Task: estimate the DFT (PBE) result for 2H-Ag (-3.6% biaxial strain in (0001), no Poisson relaxation) (remark: without LO-TO splitting).
Answer: highest phonon wavenumber at q = 0 (without LO–TO splitting) 177 1/cm

Task: estimate the DFT (PBEsol) result for WTi₂VSi₄ (Pmm2, #25).
Answer: density of states within about 0.2 eV of the Fermi energy 0.511 states/eV per atom

Q: What does r2SCAN+rVV10 give for In₂Al₂P₃Sb (Pm, #6) (remark: without LO-TO splitting)?
A: The highest phonon wavenumber at q = 0 (without LO–TO splitting) is 380 1/cm.

Q: What does SevenNet-0 (machine-learned potential) give for CuScF4 (R-3m)?
A: The stiffness matrix element C11 is 120.4 GPa, the stiffness matrix element C12 is 72.96 GPa, the stiffness matrix element C13 is 47.56 GPa, the stiffness matrix element C33 is 81.97 GPa and the stiffness matrix element C44 is -122.1 GPa.